Calculated properties

Cs2MoOBr5 (I4mm), +3% biaxial strain in the (001) plane by PBEsol+U -> largest atomic spin magnetic moment 0.972 μ_B